Calculated properties

* SnPd4Ag (R3): DFT-PBEsol N(E) within ~0.4 eV of EF 0.573 states/eV per atom, isotropic shear modulus μ (Hill approximation) 49.09 GPa, VRH Young's modulus 134.4 GPa, Γ-point frequency of the computational cell's topmost phonon branch 207.4 1/cm, mixing energy relative to Pd5Sn and Ag5Sn in the R32 structure -1.042 meV per atom, isotropic Poisson ratio (VRH) 0.369
* In2Ti5 (C2/m), H_i^× center, 28 atoms/cell: WC N(E) within ~0.4 eV of EF 1.108 states/eV per atom
* Au (I4/mmm), Ga substituting for Au, 1 in 36: DFT-PBEsol N(E) within ~0.4 eV of EF 0.290 states/eV per atom
* InRu3Sc4 (P4/mmm): hybrid DFT (HSE06) N(E) within ~0.4 eV of EF 0.413 states/eV per atom
* Mg5Y (R32), neutral C interstitial, 24-atom cell: LAK N(E) within ~0.4 eV of EF 0.502 states/eV per atom
* Al2PtIrMg4 (P-6m2): SG4 N(E) within ~0.4 eV of EF 0.447 states/eV per atom
* Al6NiCo5 (P2/m), In_Al center (site 3 of 3), 1 in every 18 substituted: hybrid DFT (HSE06) N(E) within ~0.4 eV of EF 0.286 states/eV per atom
* Sc7BCl12 (R-3): DFT-PBEsol N(E) within ~0.4 eV of EF 0.432 states/eV per atom
* YSc2N3 (P-3m1), Zr substituting for Sc, 1 in 8: DFT-PBEsol N(E) within ~0.4 eV of EF 0.090 states/eV per atom
* InAuPtSr (R3m): DFT (r2SCAN) N(E) within ~0.4 eV of EF 0.384 states/eV per atom
* Au3Pd12Mn (P4/mmm), v_Au^× center (site 2 of 2), 32 atoms/cell: r²SCAN+rVV10 N(E) within ~0.4 eV of EF 1.017 states/eV per atom, spin polarization ratio near the Fermi energy -10.72 %, highest spin magnetic moment among all atomic sites 4.306 Bohr magnetons
* Ti3Sc (P6_3/mmc): DFT (r2SCAN) N(E) within ~0.4 eV of EF 1.127 states/eV per atom
* CoZrScSi2 (C2/m): HISS N(E) within ~0.4 eV of EF 0.308 states/eV per atom
* IrAgCuBr6 (R3): optB86b-vdW N(E) within ~0.4 eV of EF 0.769 states/eV per atom, spin polarization ratio near the Fermi energy -19.92 %, highest spin magnetic moment among all atomic sites 0.318 Bohr magnetons
* BaCoO3 (barium cobaltate) (R-3m), v_Ba^× center (19-fold site), 30 atoms/cell: DFT-PBEsol N(E) within ~0.4 eV of EF 0.603 states/eV per atom, spin polarization ratio near the Fermi energy -67.30 %, total spin magnetic moment of the cell 8 Bohr magnetons, highest spin magnetic moment among all atomic sites 1.002 Bohr magnetons
* ordered Hf0.5Zr0.5SeTe (P3m1), v_Hf^× center (next to 6 Te), 48 atoms/cell: rVV10 (remark: doubtful: the cell, or its vacuum, may be too small for this result) N(E) within ~0.4 eV of EF 0.312 states/eV per atom